Simulation summary

compound, system, theory, remark, core-level Sc 2p binding-energy shift (relative to the same site in the perfect crystal) [eV], core-level Sc 2p binding-energy shift (relative to the mean over Sc's sites in the perfect crystal) [eV]
C-type scandia, "V_O-F_O pair, charge -3, atom: Sc with 4 O at 2.06 to 2.19 Å and 1 F at 2.53 Å, 2.0 Å from the defect", HSE06 ΔSCF on r2SCAN geometries, "such values missed their lab check, which had only other elements", -3.63, -3.66